At the r²SCAN level, MgBaTe2 (Pnma) shows an electronic contribution to the dielectric constant from r2SCAN of 6.18.
At the r2SCAN+rVV10 level, the (102) surface of BaS3 (P-421m) shows a surface energy per unit area of 0.56 J/m².